Simulation summary

crystal; system; method; remark; isotropic HFCC for ¹³C [MHz]; anisotropic ¹³C HFC A_aniso (A∥ = A_iso + 2A_aniso) [MHz]
4H-silicon carbide; B_{C}-B_{C} associate, 4H polytype, charge -1, spin 1/2, on the quasi-cubic site of C and the quasi-cubic site of C, about Cs symmetry, nucleus: C with 4 Si at 1.88 to 1.91 Å, 3.1 Å from the atom with the most spin, mean of 2 alike; r2SCAN on HSE06 geometries; in a test radical the isotropic part was over 25% off the all-electron value; 20.4; 5.08